Calculations on the GaI2⁺ + I + 2e⁻ channel in electron ionization of gaseous GaI3 with B2GP-PLYP-D3(BJ)//ωB97X-D3(BJ) (remark: not checked against measurements) yield a 0 K thermochemical limit for the reaction of 10.13 eV.